Simulation summary

[PET-OMAD-S+D3(BJ) (machine-learned potential)] GaInS₃TeZn (space group P1): compression modulus = 44 GPa
[HSE] BaCaIn₂O₂Sr₄ (space group I4/mmm), +3.38% shear strain between [001] and [100]: calculated band-gap energy = 0.00 eV
[SevenNet-0 (machine-learned potential)] Ba₅MgS₆ (space group C2/m): Hill-averaged shear modulus GH = 19.04 GPa, E_Hill = 49.57 GPa, Poisson's ratio (Voigt–Reuss–Hill average) = 0.302, longitudinal sound velocity vl (polycrystalline) = 4.081 km/s, transverse sound velocity vt of the polycrystalline aggregate = 2.175 km/s, θD^el = 230.1 K
[GGA-PBEsol] Ca₃MgTe₄ (space group P4̄3m): transverse sound velocity vt of the polycrystalline aggregate = 1.080 km/s, θD^el = 106.5 K
[HSE] Ca2FeAgO6 (space group R-3), on the lattice of Sr2FeAgO6: calculated band-gap energy = 0.00 eV
[GGA-PBEsol] NiPtScSn (space group F4̄3m): enthalpy of formation = -0.75 eV per atom
[r²SCAN] As₃CdMgPPbSi (space group P1): volume = 25.8 Å^3/atom
[r²SCAN] CoAsS (cobalt arsenic sulfide) (space group Pmn2₁): enthalpy of formation = -0.51 eV per atom
[GGA-PBEsol] B₂GaP₂Sb (space group P3m1): enthalpy of formation = 0.04 eV per atom
[GGA-PBEsol] CuGdO₂ (space group P6₃/mmc) (remark: doubtful): lowest zone-centre optic mode frequency (negative when imaginary) = 28.46 cm-1
[vdW-DF2] ordered CsCl₀.₂₅Br₀.₇₅ (space group Pm3̄m): enthalpy of formation = -2.13 eV per atom
[r²SCAN] CdI₄Li₂ (space group Cmmm): electron effective mass = 0.44 m₀